| Formula | Symmetry | Method | Remark | Formation energy [eV/atom] |
|---|---|---|---|---|
| CsRbF2 | No. 123 | DFT (PBEsol) | - | -2.6 |
| YHfRu2 | No. 123 | DFT (PBE) | - | -0.6 |
| La2TaNbN4 | No. 187 | DFT (PBEsol) | doubtful: it includes the strain energy of another functional's geometry | -1.3 |
| BiCo6InN2 | No. 123 | PET-OMat-S (machine-learned potential) | - | 0.1 |